formula, symmetry, system, functional, remark, result
PdPt2Si4, R-3m, -, MACE-MPA-0 (machine-learned potential), -, "elastic stiffness constant C44 48.36 GPa; Poisson's ratio (Voigt–Reuss–Hill average) 0.387; longitudinal wave speed cL in a polycrystal 4.727 km/s; speed of sound (shear waves, polycrystal) 2.030 km/s; Debye temperature (elastic) 270.9 K"
ordered Cd0.5Hg0.5Te, P3m1, "Tl_Hg defect, 1 in every 9 substituted", optB86b-vdW, doubtful: it includes the strain energy of another functional's geometry, substitutional energy 0.34 eV
GeO2, C2/m, -, HSE06, -, minimum nearest-neighbour distance 1.877 Å
A-site-ordered perovskite Al4Mn3YO12, -, "Pb_Mn defect, 1 in every 6 substituted", WC, not the ground state, max. atomic spin moment ms 3.218 μ_B
Zr2NiPdBi2, Pmm2, -, SevenNet-0 (machine-learned potential), doubtful: it includes the strain energy of another functional's geometry, mixing energy relative to ZrNiBi and ZrPdBi in the Pmma structure 15.34 meV/atom
CrCuSrS3, P21/m, "Cu_i^× defect, 24-atom supercell", PBEsol+DMFT, -, largest long-lived d-shell local moment in the paramagnetic state 3.868 μ_B; instantaneous d-shell moment (maximum over sites) 3.982 μ_B
Mg2GaAl3O8, R3m, "P substituting for O (next to 3 Al and 1 Mg), 1 in 32", vdW-DF2, -, calculated HOMO-LUMO energy gap ΔEHL 0.000 eV
SnAuBa, -, "slab cut parallel to the (100) plane, approximately 10 Å thick, indexed in the ordered unit cell, with Ge on the outermost Sn sites", PBEsol, -, avg. NN distance rNN 2.840 Å; separation of the outermost nuclei along the surface normal 7.445 Å; distance from a substituted site to the nearest host atom in the film 2.555 Å
Ir3Ru3W2, P-6m2, "Ta_W defect (site 1 of 2), 1 in every 6 substituted", AM05, -, electronic DOS in a window of about ±0.4 eV centered on the Fermi energy 0.670 states/eV per atom
Ba5SbP2, Fmmm, "neutral Ba vacancy (4-fold site), 32-atom cell, from the pure elements", r2SCAN, -, E_f 0.65 eV
SnCu4Sb, F-43m, "V_Sn^× defect, 24-atom cell, chemical potentials of the pure elements", r2SCAN, -, E_f -0.74 eV
Ca2AsH(001) surface, P4/nmm, 8.1 Å thin film, HSE06, -, calculated minimum direct band gap 2.057 eV
HfPdCuIn, F-43m, "(110) surface, 13.6 Å film", WC, doubtful: it includes the strain energy of another functional's geometry, γ_surf 1.68 J/m2
BaSi2, P6/mmm, "K_Ba defect, 1 in every 12 substituted", HSE06, -, electronic DOS in a window of about ±0.4 eV centered on the Fermi energy 0.451 states/eV per atom
ordered InP0.75Sb0.25, P1, "Te_Sb defect, 1 in every 4 substituted", r²SCAN-L, -, calculated HOMO-LUMO energy gap ΔEHL 0.000 eV
HfIn2, -, "(010) film, about 14 Å thick", PBEsol, -, work function 3.96 eV
ZrP2O6F2, -, "neutral F vacancy in a sheet, 33-atom cell", HSE06, -, separation of the outermost nuclei along the surface normal 6.269 Å; average outward displacement of the defect's nearest neighbors -0.033 Å; greatest distance moved by any host atom 0.033 Å
AgCa5, C2/m, "Ag_i^× defect, 36-atom supercell", r2SCAN, -, electronic DOS in a window of about ±0.4 eV centered on the Fermi energy 0.962 states/eV per atom
WNb3SeTe7, Cm, "As_Se defect, 1 in every 4 substituted", rVV10, "doubtful: the cells may differ in a second way, such as a distortion that only some of them made, so their differences needn't come from the stated change", substitutional energy 0.92 eV
InScGe2O7, C2, "Zr_Sc defect, 1 in every 4 substituted", PBEsol, -, substitutional energy 1.26 eV
In3La9N2, P-3m1, "S_N defect, 1 in every 4 substituted", r²SCAN+D4, -, electronic DOS in a window of about ±0.4 eV centered on the Fermi energy 0.819 states/eV per atom
Al10Nb3Ti3, Cmmm, -, rMS-RPBEl, -, electronic DOS in a window of about ±0.4 eV centered on the Fermi energy 0.515 states/eV per atom
Ag2FeLa5(010) surface, Pbam, 6.1 Å thin film, HISS+SOC, doubtful: it includes the strain energy of another functional's geometry, γ_surf 0.65 J/m2
SrSnO3, C2221, "neutral O vacancy (site 2 of 4), 40-atom cell, from the pure elements", PBEsol, -, E_f 3.89 eV